Formula  System  Functional  Remark  Average bond length for the stretching mode [Å]
(101) surface of α-cristobalite SiO2 with 4.9 Q³ silanols/nm²  band of the O-H stretch of hydrogen-bonded OH2 bonded to Mg (one mode per cell) at the reacting site before the step Mg-O-H* + Hf(NMe2)4 → Mg-O-Hf(NMe2)3* + HNMe2 (earlier: MgCp2 binds at O-H and loses Cp as CpH, then H2O replaces the grafted group's Cp with OH, releasing CpH), 1.6 nm² surface cell  rev-vdW-DF2  other bonds also changed, which the equation doesn't show  1.004
NH2/NH-terminated β-Si3N4(0001) (6.0 NH2 nm⁻², 6.0 NH nm⁻²)  band of the symmetric N-C stretch of CH3 bonded to N (one mode per cell) at the reacting site after the step N-H* + Mo(NtBu)2(NMe2)2 → N-Mo(NtBu)2(NMe2)* + HNMe2, 1.5 nm² surface cell  PBEsol  the product may have lower forms  1.445
Si(100)-(2×1), with one NH2 and one H on each dimer, and every NH2 on the same side of the row  band of the Si-H stretch of SiH bonded to three Si (one mode per cell) at the reacting site after the step N-H* + Hf(NEtMe)4 → N-Hf(NEtMe)3* + HNEtMe, 1.2 nm² cell  PBEsol  the product may have lower forms  1.508